First-principles data

[DFT (r2SCAN)] V_N near the a-Al2O3/a-Si3N4 interface, 1.8 Å into the amorphous Si3N4 from interface 2, at a site bonded to 3 Si, Fermi level at the VBM of amorphous Si3N4, against N2 molecules (remark: one site in one model; not checked against measurements): formation energy (charge +3) = 1.25 eV, formation energy (charge +2) = 1.88 eV, formation energy (charge +1) = 1.83 eV, formation energy (charge 0) = 3.94 eV, formation energy (charge -1) = 6.29 eV
[optB88-vdW//rev-vdW-DF2] Rh(C2H4)* on Al/Rh-terminated RhAl(110) precovered with 4.0 Al(CH3)/nm², 1.01 nm² cell (remark: the same calculation in rev-vdW-DF2 missed its lab check on clean surfaces): formation energy (against Rh(s), CH4(g) and H2(g)) = 0.64 eV, change in adsorption energy from the clean surface (positive if weaker) = -1.25 eV
[DFT (r2SCAN)] substitutional nitrogen impurity (N_O) in an amorphous oxide of Ga and Zn in the atomic ratio 5:1, at an O site originally bonded to Ga at 1.81 Å, Ga at 1.92 Å, Zn at 2.02 Å, Fermi level at the conduction band minimum, against ½N2 and ½O2 (remark: a learned potential made the glass; not checked against measurements, and a related check on crystals missed; a single hole may be bound too weakly; one site in one model): formation energy (charge 0) = 4.38 eV
[r2SCAN+rVV10//rev-vdW-DF2] Ru(C2H4)Cl3* on Al/Ru-terminated RuAl(110) (remark: the same calculation in rev-vdW-DF2 missed its lab check; the slab's lower magnetic state isn't used): formation energy (against Ru(s), CH4(g), HCl(g) and H2(g)) = -1.71 eV
[hybrid DFT (HSE06)] Si monovacancy near the interface between Si3N4 and Si(001), 9.3 Å into the Si from interface 1, at a site bonded to 4 Si, Fermi level at the VBM of Si, against Si (remark: one site in one model; the defect moves or rebonds away from this site; not checked against measurements): formation energy (charge -1) = 4.73 eV
[RPBE//rev-vdW-DF2] Rh(CH2CHCH2)2 on the (111) surface of rhodium precovered with 3.8 nitrogen atoms per nm², 1.57 nm² cell (remark: the same calculation in rev-vdW-DF2 missed its lab check on clean surfaces): formation energy (against Rh(s), CH4(g) and H2(g)) = 7.42 eV
[r2SCAN+rVV10] missing Mo atom near the interface between an amorphous HfO2 overlayer and monolayer MoS2, 3.0 Å into the monolayer MoS2 from interface 1, at a site bonded to 6 S, Fermi level at the VBM of monolayer MoS2, against bcc Mo (remark: one site in one model; the carrier is trapped on other atoms nearby; not checked against measurements): formation energy (charge -1) = 8.18 eV
[hybrid DFT (HSE06)] interstitial O near the interface of Al2O3 on Si(001), 7.7 Å into the Si from interface 2, the lower (001) face of Si against Al2O3, bonded to 2 Si at charge 0, Fermi level at the VBM of Si, against O2 molecules (remark: one site in one model; not converged with the cell's size; not checked against measurements): formation energy (charge 0) = -2.79 eV
[hybrid DFT (HSE06)] hydrogen interstitial (H_i) in amorphous In-W oxide with In:W = 5:1, mean over sites, Fermi level at the conduction band minimum, against ½H2 (remark: a learned potential made the glass; not checked against measurements; single trapped electrons weren't searched, and may be lower in hybrids): formation energy (charge +1) = -0.59 eV, formation energy (charge -1) = 0.14 eV, formation energy (charge -1, counting only the hydride at -1) = 0.93 eV
[r2SCAN+rVV10//rev-vdW-DF2] H* on chd-precovered Ru(10-15) (1.8 chd nm⁻²), 1.69 nm² cell, chd: 1,3-cyclohexadiene (remark: the same calculation in rev-vdW-DF2 missed its lab check on clean surfaces): formation energy (against H2(g)) = -0.76 eV
[optB88-vdW//rev-vdW-DF2] CCCH2CH2CH(C)O adsorbed on Ir(100) (remark: the same calculation in rev-vdW-DF2 missed its lab check): formation energy (against CH4(g), H2O(g) and H2(g)) = 5.54 eV
[r2SCAN+rVV10//rev-vdW-DF2] Al(CH3CH(CH2)CH3)(dmap) adsorbed on Al/Cu-terminated θ-CuAl2(101), dmap: 1-dimethylamino-2-propoxide (remark: the same calculation in rev-vdW-DF2 missed its lab check): formation energy (against Al(s), CH4(g), H2O(g), NH3(g) and H2(g)) = 4.42 eV
[r2SCAN+rVV10//rev-vdW-DF2] SiHI2 adsorbed on Si-terminated NiSi2(111) precovered with 6.1 I per nm², 1.15 nm² cell (remark: the same calculation in rev-vdW-DF2 missed its lab check on clean surfaces): formation energy (against HI(g), SiH4(g) and H2(g)) = -1.72 eV, change in adsorption energy from the clean surface (positive if weaker) = 0.88 eV
[hybrid DFT (HSE06)] O interstitial defect near the HfO2–GaN(0001) interface, 1.0 Å into the amorphous HfO2 from interface 1, the Ga face, (0001), of GaN against HfO2, bonded to 2 Ga + 1 N at charge +2, bonded to 1 Ga + 2 Hf at charge -2, Fermi level at the VBM of GaN, against O2 molecules (remark: one site in one model; the defect moves or rebonds away from this site; not checked against measurements): formation energy (charge 0) = 0.74 eV
[HISS] oxygen interstitial (O_i) in amorphous In-Zn oxide with In:Zn = 5:1, at a site where it rests at charge 0 as a peroxide ion, with O bonded to In at 2.12 Å, In at 2.19 Å, and O bonded to In at 2.18 Å, In at 2.42 Å, Fermi level at the conduction band minimum, against ½O2 (remark: a learned potential made the glass; not checked against measurements, and a related check on crystals missed; one site in one model): formation energy (charge -2) = -0.81 eV
[HISS] interstitial H near the interface of amorphous HfO2 on amorphous SiO2, 4.0 Å into the amorphous HfO2 from interface 1, bonded to 1 O at charge +2, bonded to 3 Hf at charge -1, Fermi level at the VBM of amorphous HfO2, against H2 molecules (remark: one site in one model; not converged with the cell's size; not checked against measurements): formation energy (charge +2) = -4.25 eV
[DFT (r2SCAN)] Ga_Si near the Si3N4/Al0.25Ga0.75N polar-face interfaces, 4.0 Å into the amorphous Si3N4 from interface 1, the metal face, (0001), of Al0.25Ga0.75N against Si3N4, at a site bonded to 4 N, Fermi level at the VBM of Al0.25Ga0.75N, against α-Ga and Si (remark: one site in one model; its rebonding leaves an atom further out short of a bond; not checked against measurements): formation energy (charge +1) = 3.77 eV
[RPBE//rev-vdW-DF2] CCC* on Co/Si-terminated CoSi2(110) (remark: the same calculation in rev-vdW-DF2 missed its lab check): formation energy (against CH4(g) and H2(g)) = 6.38 eV
[HSE06 (relaxed in HSE06)] substitutional chlorine impurity (Cl_O) in an amorphous oxide of Ga and Zn in the atomic ratio 1:1, at an O site originally bonded to Ga at 1.85 Å, Ga at 1.89 Å, Zn at 1.97 Å, Fermi level at the conduction band minimum, against ½Cl2 and ½O2 (remark: a learned potential made the glass; not checked against measurements; one site in one model): formation energy (charge +1) = 2.41 eV
[DFT (r2SCAN)] an O vacancy near the interface of GeO2 on Ge(110), 0.3 Å into the amorphous GeO2 from interface 1, at a site bonded to 2 Ge, Fermi level at the VBM of Ge, against O2 molecules (remark: one site in one model; a charge may be bound only by the small cell; not checked against measurements): formation energy (charge -2) = 4.02 eV
[RPBE//rev-vdW-DF2] SiFCH3 adsorbed on Si-terminated ZrSi2(021) (axes c < a < b) (remark: the same calculation in rev-vdW-DF2 missed its lab check): formation energy (against CH4(g), SiH4(g), HF(g) and H2(g)) = -1.11 eV
[rev-vdW-DF2] atomic O adsorbed on Si-terminated NbSi2(10-12) precovered with 11.7 O per nm², 1.53 nm² cell (remark: this method missed its lab check on clean surfaces; the surface itself rearranges; the layer has a lower arrangement that the search missed; may include a further rebuilding of the surface): formation energy (against H2O(g) and H2(g)) = -1.54 eV, change in adsorption energy from the clean surface (positive if weaker) = -0.09 eV
[optB88-vdW//rev-vdW-DF2] Ti(cyclo[CCHCHCHCH])(N(CH3)2)3 adsorbed on Si/Ti-terminated C54-TiSi2(131) (axes a < b < c) (remark: the same calculation in rev-vdW-DF2 missed its lab check; an adsorbate's ring lies on the surface, and has nearly left its metal; some starts fell apart, so it may be short-lived): formation energy (against Ti(s), CH4(g), NH3(g) and H2(g)) = 6.52 eV
[RPBE//rev-vdW-DF2] Al(iPr-amd)I adsorbed on Al/Cu-terminated η2-CuAl(001) (axes b < c < a), iPr-amd: N,N'-diisopropylacetamidinate (remark: the same calculation in rev-vdW-DF2 missed its lab check): formation energy (against Al(s), CH4(g), NH3(g), HI(g) and H2(g)) = 6.64 eV